C32H22O2 [No. 14] by DD-r²SCANH -> calculated lowest direct band-gap energy E_dir 3.067 eV
Ta5Fe [No. 65] by PBEsol -> DOS near EF (about ±0.2 eV) 0.878 states/eV per atom, spin polarization P close to the Fermi level 1.73 %, largest local magnetic moment (spin contribution) 0.374 Bohr magnetons
TaCrIr6 [No. 123] by PBEsol -> DOS near EF (about ±0.2 eV) 0.653 states/eV per atom, spin polarization P close to the Fermi level 38.26 %, largest local magnetic moment (spin contribution) 1.607 Bohr magnetons
NbCrTi4Si2C8 [No. 6] by PBEsol -> net magnetization 0.11 μ_B/atom